| Crystal | Symmetry | System | Theory | Remark | Result |
|---|---|---|---|---|---|
| [Pt(C3H4N2)2(H2O)2]²⁺ dissolved in water | - | square planar, singlet, ligand bound by 2 ring N, protonated at ring N ×2; ligand, in any protonation state: pyrazole | B3LYP-D4/C-PCM with 12 explicit outer waters | - | mean bond length from Pt to the ligand's ring N 1.998 Å; mean bond length from Pt to water 2.050 Å; number of hydrogen bonds donated to the outer waters 6; number of hydrogen bonds accepted from the outer waters 0.00 |
| zinc-blende SiGe | No. 216 | Au atom occupying a Si lattice site, ordered-alloy cell, N↑ − N↓ equivalent to 2 μB with defect charge +1 and 1 μB with defect charge 0 | HISS | the spin is unsure; such values missed their lab check | vertical emission energy if radiative (electron capture at charge +1) 1.01 eV; vertical photoionization energy (electron release from charge 0) 1.22 eV; vertical emission energy if radiative (hole capture at charge 0) 0.13 eV; vertical photoionization energy (hole release from charge +1) 0.34 eV |
| HF-covered 4H-SiC(11-20) (14.9 HF per nm², starting from the bare surface) | - | surface unit cell of 1.07 nm² | r2SCAN+rVV10 | a rebuilt layer, which a real surface needn't reach | mean Bader charge before the modification (lifted surface Si bonded to 2 F of the added atoms) 2.74 e; mean Bader charge after the modification (lifted surface Si bonded to 2 F of the added atoms) 3.16 e |
| molybdenum | No. 229 | Mg-N pair (Mg on Mo's site and interstitial N), supercell of 108 sites, pair distance 3.51 Å, 2 shared host neighbours, N with 6 neighbouring Mo | PBEsol on rescaled r2SCAN geometries | not checked against measurements; the interaction reaches far, so further shells and periodic images may matter | binding energy (positive if they attract) 0.247 eV |
| trinickel silicide | No. 221 | dissolved Nb, rich limits from the elemental reference phases or the onset of spontaneous vacancy formation, neglecting secondary compound phases | optB86b-vdW on r2SCAN geometries | not checked against measurements; a lower, disordered structure isn't counted; this route is in doubt | equilibrium activation energy of diffusion as an interstitial, from its most stable site (Ni-rich) 6.51 eV; equilibrium activation energy of diffusion as an interstitial, from its most stable site (Si-rich) 5.09 eV |
| Ru | P63/mmc | free-standing 0.68 nm thick (11-20) film, 5 atomic layers, with 5 F atoms/nm² adsorbed in an ordered layer on the top face | r²SCAN | this method missed its lab check on elements' work functions; magnetic here, unlike the bulk, perhaps spuriously | work function (mean of the top and bottom faces) 5.09 eV |
| aqueous reaction of HF2⁻ with [Ga(OH)3-OSi(OH)3]⁻ (a cluster representing a silicate of Ga) that breaks the Ga–O bond | - | 3 additional explicit water molecules, 1 M etchant, pathway in which the metal first binds the incoming group | r2SCAN-D4/SMD//B3LYP-D4 | this method missed its lab check; continuum solvation is poor at so high a charge; the metal has fewer neighbors than in many solids, so may react far more easily than its film; the metal may hold too few waters; ωB97M-V's barriers on metals are below measured ones; forms with a further bridge, which can be much lower, were left out | Gibbs energy barrier at 25 °C (largest rise from the reactants or any minimum reached first) 38.9 kJ/mol; log10 of the Eyring rate per bond in s⁻¹ (25 °C, 1 mol/L of etchant) 6.0 |
| a-GaZnO (Ga:Zn = 1:2) | - | O atom (bonded to 1 Ga and 2 Zn; 3.20 Å from the defect) at interstitial H (charge -1; as H on metal; nearest metals Zn at 1.6 Å, Zn at 2.0 Å, Zn at 2.4 Å, Ga at 2.5 Å and Ga at 2.9 Å) | r²SCAN | not checked against measurements; a learned potential made the glass; usually not the lowest form at this charge; includes a lasting rearrangement of the glass; without the cell's charged background, about 0.2 eV higher per unit of positive charge; with the core hole its sign may differ | initial-state O 1s binding-energy shift (relative to its element's mean in the defect-free film) -0.38 eV; initial-state O 1s binding-energy shift (relative to the same atom without the defect) -0.10 eV |